Formula & System & Functional & Remark & Distortion energy of the surface on adsorption [eV] & E_def(adsorbate) [eV] & Interaction energy of the deformed adsorbate and surface [eV] & Adsorption energy contribution from nonlocal vdW correlation [eV] \\
\hline
SiMe3(NHSiMe3) adsorbed on hydroxylated monoclinic HfO2(-111), with 2.3 terminal OH, 2.3 bridging OH and 2.3 H2O per nm² & associative (non-dissociative) adsorption at 0.76 nm⁻² & r2SCAN+rVV10 & - & 0.14 & 0.10 & -1.24 & -0.61 \\
SiH2(NEt2)2 adsorbed on bare β-Ga2O3(010) & associative (non-dissociative) adsorption at 0.49 nm⁻² & r2SCAN+rVV10 & partly dissociated, with a bond stretched by over 18%; the surface is metastable, as it has a lower form; at best metastable, as a reacted form is lower in r2SCAN+rVV10 & 1.64 & 3.25 & -7.96 & -0.85 \\